Calculated properties

compound; space group; case; theory; remark; result
Sn2SSe; Pmn21; -; GGA-PBEsol; -; computed band gap 0.51 eV
NbTe4W; -; ultrathin sheet, +1.5% in-plane biaxial strain; GGA-PBE; without LO-TO splitting; highest zone-center phonon frequency 250 cm-1
In2GeSiO7; Cm; +3% biaxial strain in the (001) plane; SCAN; -; computed smallest direct gap 2.789 eV
manganese dichloride (MnCl2); -; ultrathin sheet; rVV10; not the ground state; largest spin moment on one atom 4.454 μB